Calculations on AuTa₂ [I4/mmm] with DFT (PBEsol) yield a mean atomic volume of 17.2 Å³ per atom.

With DFT-LDA, we obtain for Cr₃As [Pm-3n] a mean atomic volume of 11.3 Å³ per atom.

Calculations on Zr3PdNiCuAl3 [P-6] (+0.75% biaxial strain in the (11-20) plane) with EAM (force field) yield a mean atomic volume of 17.3 Å³ per atom.

Calculations on SnIn₂O [P6₃/mmc] with MACE-MPA-0 (machine-learned potential) yield a mean atomic volume of 21.8 Å³ per atom.

With DFT (PBEsol), we obtain for Pt₄Ru₄Mo₄W₃Ta [Immm] (-1.5% isotropic strain within the (001) plane) a mean atomic volume of 14.5 Å³ per atom.

Calculations on LuCsCl₂Br₂ [R3m] (external pressure of 1 GPa) with r2SCAN meta-GGA yield a mean atomic volume of 32.4 Å³ per atom.

With PET-OMat-S (machine-learned potential), we obtain for V₂Sr₃Se₇ [I4/mmm] (external pressure of 3 GPa) a mean atomic volume of 24.5 Å³ per atom.

Calculations on PbTiSr₂O₆ [R-3] with DFT-LDA yield a mean atomic volume of 12.8 Å³ per atom.